compound  symmetry  case  functional  remark  formation energy [eV/atom]
Zn-Co compound Zn3Co  I4/mmm  -  AM05  doubtful: it includes the strain energy of another functional's geometry  -0.05
LaCoCuSi2  P4/nmm  -  DFT (PBEsol)  -  -0.67
Ba-Li-Ag-Ga compound BaLiAgGa  P21/m  superlattice period 2 + 2  DFT (r2SCAN)  -  -0.30
Sr-Ca-Mg-Cu compound SrCaMg2Cu4  P4/mmm  superlattice period 1 + 1  PET-OMat-S (machine-learned potential)  -  -0.03
Cr-Fe-Al compound Cr2FeAl  Immm  -  SOGGA  doubtful: it includes the strain energy of another functional's geometry  -0.15
Cr2Ru2Fe2InGa  P-4m2  1 + 1 superlattice  SevenNet-0 (machine-learned potential)  -  -0.02
indium bismuth vanadium oxide (InBiV2O8)  I-4  superlattice period 1 + 1  vdW-DF-cx  doubtful: it includes the strain energy of another functional's geometry  -2.17
B19 WIr  Pmma  -  OFR2  doubtful: it includes the strain energy of another functional's geometry  -0.29